DFT results

Calculations on trigonal Tl2Ga2S3Te in No. 156 with r2SCAN+D3(BJ) (remark: without LO-TO splitting) yield an ω_max(Γ) of 278 cm⁻¹.